DFT results

## Si(100)-(2×1), with one OH and one H on each dimer, and every OH on the same side of the row versus amorphous SiO2 with 4.1 OH per nm², initial uptake of Mo(CO)6 with no inhibitor, gas-phase precursor at a pressure of 10 Pa
transition-state theory on HSE06-D3(BJ)//r²SCAN+rVV10 (no better than guessing on published processes) results
remark: r2SCAN+rVV10 missed its lab check on sticking probabilities; first steps on ideal surfaces, not a film's selectivity; one patch of a glass that a learned potential made; the slab has a lower form; this approach missed its lab check on selectivity
log10 of the uptake rate on hydroxylated Si over that on SiO2 (150 °C): -6.1
log10 of the uptake rate on hydroxylated Si over that on SiO2 (250 °C): -4.9
log10 of the uptake rate on hydroxylated Si over that on SiO2 (350 °C): -4.1